Ag2LaY in Fm-3m by PBEsol → elastic stiffness constant C44 25.25 GPa, directionally averaged bare plasma frequency 4.546 eV, orientationally averaged ρλ figure of merit 11.87 10⁻¹⁶ Ω m², ν_H 0.359, polycrystalline longitudinal sound velocity 3.531 km s⁻¹, v_t (polycrystal) 1.656 km s⁻¹